First-principles data

## amorphous In-Ga-Zn-O (In:Ga:Zn = 4:1:1), O atom (bonded to 3 In and 1 Ga; 3.84 Å from the defect) at interstitial H (charge -1; as a hydroxyl; nearest metals In at 2.6 Å, In at 2.7 Å, In at 2.7 Å, In at 2.7 Å and In at 2.7 Å)
HSE06 on r2SCAN geometries results
remark: such values missed their lab check; a learned potential made the glass; the structure isn't a minimum in HSE06; it may ionize in a larger cell; metals trap two of the electrons, and in HSE06 such forms are almost never as stable as charge +1
oxygen-17 quadrupolar coupling C_Q: 3.53 MHz

## clean (0001) surface of β-Si3N4, surface N atom (bonded to 2 Si, and to Si of the adsorbate; 0.2 Å below the adsorbate-free surface's top heavy atom) beside intact adsorbed SiH2(NEt2)2, coverage 0.67 per nm²
r2SCAN+rVV10 results
remark: the surface is metastable, as it has a lower form; partly dissociated, with a bond stretched by over 18%; at best metastable, as a reacted form is lower
shortest N-Si bond distance: 1.73 Å
max. N-Si bond distance: 1.77 Å
N–Si bond length to the adsorbate: 1.76 Å

## H_i in low-density a-InGaZnO4 (ρ = 5.24 g/cm³), 168-atom sample no. 2
DD-PBE0 + transition-state theory with r2SCAN prefactors results
remark: a learned potential made the glass; the activation energy is too high, to judge by measurements
log D0 (base 10, D0 in cm²/s) from the Arrhenius relation D = D0 exp(-Ea/kT), q = +1, 100 to 400 °C: -2.4

## amorphous In-Ga-Zn-O (In:Ga:Zn = 4:2:3), In atom (neighbours O at 2.11, 2.13, 2.14, 2.15 and 2.18 Å; nearest metal Zn at 3.11 Å; 7.48 Å from the defect) at an O vacancy holding one H (charge 0; as H on metal; the missing O was bonded to 2 In and 1 Zn; nearest metals Zn at 1.8 Å, In at 1.8 Å, In at 3.3 Å, Ga at 3.5 Å and In at 3.5 Å)
LAK on r2SCAN geometries results
remark: not checked against measurements; a learned potential made the glass; it may ionize in a larger cell; the isotropic part lacks core polarization; this form is never the stable one in HSE06
isotropic part of the ¹¹⁵In hyperfine tensor: 96.0 MHz
weakest principal hyperfine coupling to the indium-115 nucleus: 93.0 MHz
principal value of A(¹¹⁵In) with the second-largest magnitude: 94.0 MHz
¹¹⁵In A-tensor principal value (largest by absolute value): 102 MHz